{"compound": "monoclinic ordered CdSe0.25Te0.75", "space_group": "Cm", "method": "PBEsol", "remark": "doubtful: it includes the strain energy of another functional's geometry", "formation energy from the elements [eV/atom]": -0.4}
{"compound": "orthorhombic TiSi", "space_group": "Cmmm", "observed": "TiSi (orthorhombic, Pnma): formation enthalpy = -39.2 kcal/mol", "method": "revPBE", "formation energy from the elements [eV/atom]": -0.5}
{"compound": "tetragonal BaRu2P2", "space_group": "I4/mmm", "method": "PBE", "remark": "doubtful: it includes the strain energy of another functional's geometry", "formation energy from the elements [eV/atom]": -0.9}
{"compound": "rhombohedral NaSmS2", "space_group": "R-3m", "method": "LDA", "formation energy from the elements [eV/atom]": -1.8}
{"compound": "monoclinic ordered Bi2Se1.5Te1.5", "space_group": "P2/m", "system": "sheet, 1-layer", "method": "PET-OMat-S (machine-learned potential)", "remark": "doubtful: it includes the strain energy of another functional's geometry", "formation energy from the elements [eV/atom]": -0.3}
{"compound": "rhombohedral GaAlSbAs", "space_group": "R3m", "method": "PET-OMat-S (machine-learned potential)", "formation energy from the elements [eV/atom]": -0.3}
{"compound": "orthorhombic ZrNiSi2", "space_group": "Pmn21", "method": "SevenNet-0 (machine-learned potential)", "formation energy from the elements [eV/atom]": -0.6}
{"compound": "hexagonal TiO2", "space_group": "P6222", "observed": "TiO2 (rutile, P42/mnm): formation enthalpy = -945 kJ/mol, or -3.26 eV/atom (298 K)", "method": "SevenNet-l3i5+D3(BJ) (machine-learned potential)", "formation energy from the elements [eV/atom]": -2.9}
{"compound": "monoclinic SnGeSi10", "space_group": "Pm", "method": "PBEsol", "formation energy from the elements [eV/atom]": 0.1}
{"compound": "Sb6Te5Se", "space_group": "P3m1", "method": "PBE+D4", "formation energy from the elements [eV/atom]": -0.1}
{"compound": "HfSn2N4", "space_group": "P21/m", "method": "PBE", "remark": "doubtful: it includes the strain energy of another functional's geometry", "formation energy from the elements [eV/atom]": -0.3}
{"compound": "monoclinic Zr3Ge3N8", "space_group": "C2", "method": "PET-OMat-S+D3(BJ) (machine-learned potential)", "formation energy from the elements [eV/atom]": -0.8}
{"compound": "trigonal Y3LuAl2O9", "space_group": "P31m", "method": "MACE-MPA-0 (machine-learned potential)", "formation energy from the elements [eV/atom]": -3.4}
{"compound": "trigonal InAuCuSb", "space_group": "P3m1", "method": "LDA", "remark": "doubtful: it includes the strain energy of another functional's geometry", "formation energy from the elements [eV/atom]": -0.1}
{"compound": "tetragonal ordered PbS0.5Se0.5", "space_group": "P4/mmm", "method": "PBEsol", "formation energy from the elements [eV/atom]": -0.5}
{"compound": "LaOBiS2", "system": "sheet", "method": "MACE-MPA-0 (machine-learned potential)", "formation energy from the elements [eV/atom]": -1.8}
{"compound": "orthorhombic FeS", "space_group": "Pnma", "observed": "FeS (α, P-62c): formation enthalpy = -100 kJ/mol, or -0.5182 eV/atom (298 K)", "method": "MACE-MPA-0 (machine-learned potential)", "formation energy from the elements [eV/atom]": -0.3}
{"compound": "Ni3Sn2Sb2", "space_group": "C2/m", "method": "LDA", "formation energy from the elements [eV/atom]": -0.2}
{"compound": "monoclinic Pd3PtGe4", "space_group": "Pm", "method": "PBEsol", "formation energy from the elements [eV/atom]": -0.5}
{"compound": "SnGeO4", "space_group": "Cmmm", "method": "PBEsol", "formation energy from the elements [eV/atom]": -1.7}
{"compound": "triclinic Cd8Zn4SeS7Te4", "space_group": "P1", "method": "PBE+D3", "remark": "doubtful: it includes the strain energy of another functional's geometry", "formation energy from the elements [eV/atom]": -0.6}
{"compound": "orthorhombic ordered Zr0.5Ti0.5O2", "space_group": "Pmn21", "observed": "ZrTiO4 (Pbcn): formation enthalpy = -2024.1 kJ/mol, or -3.4964 eV/atom (298 K)", "method": "PBE", "formation energy from the elements [eV/atom]": -3.2}
{"compound": "trigonal B4N2PAs", "space_group": "P3m1", "method": "SevenNet-0 (machine-learned potential)", "remark": "doubtful: it relaxed to a cell whose proportions differ from the given one's by over 8%", "formation energy from the elements [eV/atom]": -0.2}
{"compound": "monoclinic NaLaZnCd3P4", "space_group": "Pm", "method": "PBEsol", "formation energy from the elements [eV/atom]": -0.5}
{"compound": "trigonal Hf2TaSi9C12", "space_group": "P31m", "method": "PBE", "formation energy from the elements [eV/atom]": -0.1}
{"compound": "trigonal Ta6CN2", "space_group": "P-31m", "method": "PET-OMat-S (machine-learned potential)", "formation energy from the elements [eV/atom]": -0.8}
{"compound": "Ag2PdH4", "space_group": "I4/mmm", "method": "r²SCAN", "formation energy from the elements [eV/atom]": 0.2}
{"compound": "Ni2AuSn", "space_group": "Fm-3m", "method": "PBE", "remark": "doubtful: it includes the strain energy of another functional's geometry", "formation energy from the elements [eV/atom]": 0.0}
{"compound": "orthorhombic MgCdZn2O4", "space_group": "Amm2", "method": "PBE+D3", "formation energy from the elements [eV/atom]": -1.6}
{"compound": "Rb2Bi2Al2O7", "space_group": "P-3m1", "method": "LDA", "remark": "doubtful: it includes the strain energy of another functional's geometry", "formation energy from the elements [eV/atom]": -2.2}
{"compound": "WMoTe4", "space_group": "P21/m", "method": "PBE+D3(BJ)", "formation energy from the elements [eV/atom]": -0.2}
{"compound": "monoclinic ordered In0.5Ga1.5O3", "space_group": "Cm", "method": "PBE", "formation energy from the elements [eV/atom]": -1.7}